Compound, Symmetry, System, Functional, Result
Co1 Ir1 O6 Pb1, No. 162, -, vdW-DF-cx, net magnetic moment 0.04 μB per atom
Ge1 N8 Pb1 Si4, No. 82, -, GFN1-xTB (tight binding), hole mass (harmonic mean over directions) 1.930 m_e
Al4 Ge1 Ru6 Si1, No. 12, uniaxial [100] strain of -1%, WC, density of states within about 0.4 eV of the Fermi level 0.563 states/eV per atom
Zr3O, R32, -, DFT (PBEsol), lattice constant a 5.590 Å; lattice constant c 30.93 Å; density 6.896 g/cm³; mean distance to the nearest neighbour 2.247 Å
BaPbGe2O6, Fm-3m, -, WC, bulk modulus 171 GPa
TiW2Al5, P4/mmm, "+1% uniaxial strain along [110], other dimensions held", r2SCAN meta-GGA, mean distance to the nearest neighbour 2.736 Å; shortest distance from Ti to its first shell of neighbours 2.736 Å; longest distance from Ti to its first shell of neighbours 2.808 Å
Nb2Si3C5, I-4m2, -2.4% biaxial strain in the (001) plane, r2SCAN meta-GGA, volume 11.5 Å³ per atom
Cr1 N5 Zr4, No. 166, uniaxial [0001] strain of +3.6%, PET-OMat-S (machine-learned potential), volume 11.6 Å³ per atom
CuCoRhF6, P312, -, PET-OMat-S (machine-learned potential), elastic constant C44 10.81 GPa; Poisson's ratio (Hill average) 0.406; longitudinal speed of sound in a polycrystal 4.011 km/s; transverse speed of sound in a polycrystal 1.593 km/s; elastic Debye temperature 231.7 K
Rb3 Te4 V1, No. 217, -, PET-OMAD-S (machine-learned potential), lowest optical phonon at the zone centre (negative if imaginary) 38.35 cm⁻¹
Sb3 Sc4 Se1, No. 65, "biaxially strained by +1% in the (001) plane, cell otherwise fixed", PET-OMAD-S (machine-learned potential), "energy relative to the unstrained cell 2.348 meV/atom; mean in-plane stress, positive in tension 1.569 GPa"
F3 H1 Si1, No. 173, at 8 gigapascals, rVV10, volume 10.2 Å³ per atom